Calculated properties

otherwise H-covered 4H-SiC(000-1), reaction SiH3CH3(g) → SiH2CH3* + H* (dissociative adsorption) at two neighbouring top atoms (bare C and bare C), 0.98 nm² surface cell by r2SCAN+rVV10 → Si-C bond length of the newly formed bond in the product 1.87 Å, H-C bond length of the newly formed bond in the product 1.10 Å